* Pb3Sn3S3TeSe2 (space group #8): r²SCAN+rVV10 volume per atom 28 Å3/atom
* Hf2RuNi (space group P4/mmm): PBE volume per atom 17 Å3/atom
* ordered Ge0.5Si0.5O2 (space group #65), (010) surface, slab thickness = 6.1 Å: r²SCAN EA 5.0 eV
* Ge5C (space group #156): PBEsol N(E) within ~0.2 eV of EF 0.104 states/eV per atom
* Cd4Zn4SeTe7 (space group #6): rSCAN (remark: doubtful: it includes the strain energy of another functional's geometry) formation enthalpy -0.6 eV atom⁻¹
* Co (space group Fm-3m), (001) surface, 13.8 Å film: PBEsol E_surf 3.0 J/m^2; vs expt.: Co (Fm-3m): mean surface energy = 1.95 J/m² (solid at melting point)
* Bi2Se2Te, two-dimensional (2D) nanosheet: SCAN VBM depth below vacuum 6.2 eV
* yttrium(III) selenide, neutral Y vacancy defect (Vac_{Y}) in a sheet, 35 atoms per supercell: vdW-DF-C09 calculated maximum bandgap in the neighbourhood of the Fermi energy 1.848 eV, calculated energy of the lowest unoccupied state relative to the highest occupied state 0.000 eV